{"compound": "Al-V co-doped m-Hf0.5Zr0.5O2 (P21/c), 9.38 cat% Al and 9.38 cat% V", "system": "zero stress, one Hf13Zr13Al3V3O64 special quasirandom structure (SQS)", "method": "r2SCAN+rVV10", "monoclinic β angle [°]": 97.9, "V per cation [Å³]": 33.95}